Calculated properties

We ran r2SCAN meta-GGA on BAs (space group Fm-3m) and found that its density of states within about 0.2 eV of the Fermi level is 0.369 states/eV per atom, its mean Fermi velocity is 12.90 10⁵ m/s and its energy relative to the zinc blende structure is 1032 meV/atom.
When ordered Ga0.5Al0.5Se0.75S0.25 (space group P3m1, no. 156) is calculated with DFT-LDA, the volume is 23 Å³/atom.